{"formula": "atomic H overlayer on TaSi2(10-12) with Si termination", "case": "9.8 at./nm² of H", "xc": "rev-vdW-DF2", "remark": "this method missed its lab check on pure metals; metastable, as a structure with another adatom moved lies lower", "mean adsorption energy of H per atom, gas-phase ½ H2 reference, negative if exothermic [eV]": -0.20}
{"formula": "a layer of atomic H on the Ru(10-11) surface", "case": "15.1 H atoms/nm²", "xc": "rev-vdW-DF2", "remark": "this method missed its lab check on pure metals", "mean adsorption energy of H per atom, gas-phase ½ H2 reference, negative if exothermic [eV]": -0.53}
{"formula": "Si/Ti-terminated Ti5Si3(0001) surface covered by a layer of H atoms", "case": "10.4 at./nm² of H", "xc": "rev-vdW-DF2", "remark": "this method missed its lab check on pure metals", "mean adsorption energy of H per atom, gas-phase ½ H2 reference, negative if exothermic [eV]": -0.38}